With r2SCAN, we obtain for Zr3Cu4Ge2 (P-62m, #189) a percent a-axis strain at 1% volumetric strain of 0.36 and a Δc/c (%) per 1% ΔV/V of 0.28.

Calculations on Ba6Mg7F26 (Immm, #71) with r2SCAN yield a percent a-axis strain at 1% volumetric strain of 0.21, a Δb/b (%) per 1% ΔV/V of 0.26 and a Δc/c (%) per 1% ΔV/V of 0.53.

With r2SCAN, we obtain for AgBiMo2O8 (I-4, #82) a percent a-axis strain at 1% volumetric strain of 0.28 and a Δc/c (%) per 1% ΔV/V of 0.44.

Calculations on D022 TaPd3 (I4/mmm) with r2SCAN yield a percent a-axis strain at 1% volumetric strain of 0.34 and a Δc/c (%) per 1% ΔV/V of 0.33.

Calculations on Ba3Al10GeO20 (C2/m, #12) with r2SCAN yield a percent a-axis strain at 1% volumetric strain of 0.40, a Δb/b (%) per 1% ΔV/V of 0.30 and a Δc/c (%) per 1% ΔV/V of 0.31.

Calculations on orthorhombic-I ZrO2 (Pbca, #61) with r2SCAN yield a percent a-axis strain at 1% volumetric strain of 0.38, a Δb/b (%) per 1% ΔV/V of 0.35 and a Δc/c (%) per 1% ΔV/V of 0.27.

Calculations on HgTe (P3221) with r²SCAN+rVV10 yield a percent a-axis strain at 1% volumetric strain of 0.41 and a Δc/c (%) per 1% ΔV/V of 0.18.

With r2SCAN, we obtain for PrZn2Al2 (I4/mmm, #139) a percent a-axis strain at 1% volumetric strain of 0.35 and a Δc/c (%) per 1% ΔV/V of 0.30.